Sc3B4O (P63/mmc, #194); r2SCAN; net moment 0.00 μB per atom
1T-PtTe2; rev-vdW-DF2; net moment 0.00 μB per atom
Ba2U2O7 (Imma, #74); r2SCAN+U (remark: the magnetic order is undecided); net moment 0.00 μB per atom
Ti3W2ReSi12 (P6422, #181); r2SCAN; net moment 0.00 μB per atom
Sb2O3 (P42/nmc, #137); r2SCAN; net moment 0.00 μB per atom
Na8Al4Ta3NbO20 (P21/m, #11); r2SCAN; net moment 0.00 μB per atom
Na4NpO5 (I4/m, #87); r2SCAN+U; net moment 0.00 μB per atom
VAl (Fd-3m, #227); r2SCAN; net moment 0.00 μB per atom